Calculated properties

| Compound | Case | Theory | Result |
|---|---|---|---|
| first intermediate in the aqueous cleavage of the Si-C bond of SiF3-CH2Si(OH)3 (a cluster model of SiC or SiCO) by HF2⁻ | 3 further explicit waters, etchant at 1 mol/L, associative path; at this point: adduct | B3LYP-D4/C-PCM | Si–C_LG distance (LG: leaving group) 1.863 angstrom |
| first transition state in the aqueous oxidation of the Si-C bond of Si(OH)F2-CH3 (a cluster model of a low-k organosilicate) by HO2⁻ | 3 further explicit waters, etchant at 1 mol/L, multistep oxidation; at this point: Si-O forms | B3LYP-D4/C-PCM | Si–C_LG distance (LG: leaving group) 1.837 angstrom; imag. freq. (abs. value) 73 cm-1; incipient Si–O bond length 2.848 angstrom; angle between the incoming and leaving groups at the reaction center 80 ° |
| the second transition state in the aqueous cleavage of the Si-C bond of Si(OH)2-CH2 in the ring Si(OH)2CH2(SiH2CH2)2 (a cluster model of SiC or SiCO) by HF2⁻ | 3 further explicit waters, etchant at 1 mol/L, associative path; at this point: Si-C breaks and 3 H transfers | B3LYP-D4/C-PCM | Si–C_LG distance (LG: leaving group) 2.811 angstrom; imag. freq. (abs. value) 290 cm-1 |
| intermediate in the aqueous cleavage of the Si-C bond of SiH-CH2 at a corner of the cage Si4(CH2)6, whose other corners bear H (a cluster model of SiC) by OH⁻ | 3 further explicit waters, etchant at 1 mol/L, direct path with no adduct; at this point: with the bond broken and a new group on the center | B3LYP-D4/C-PCM | Si–C_LG distance (LG: leaving group) 4.216 angstrom; d(Si–O) of the new bond 1.679 angstrom; angle θ between the newly formed bond and the bond to the leaving group (LG) 160 ° |